| crystal | case | theory | work function [eV] |
|---|---|---|---|
| Ba2 Co1 N2 | (001) thin film, about 13 Å thick, orientation given in the ordered crystal's axes, with phosphorus in place of the outermost nitrogen | PBEsol | 1.48 |